Computed values

With PBE, we obtain for a (001) slab of monoclinic YNbO$_4$ (yttrium niobate) (space group No. 13) (thickness t = 5.3 Å) an ionization potential of 7.35 eV. With SevenNet-0 (machine-learned potential), we obtain for the point defect Ni$_{\mathrm{Zn}}$ in cubic ZnPdBe$_4$ (space group No. 216) (sublattice concentration 1/4) a substitution energy of -0.55 eV.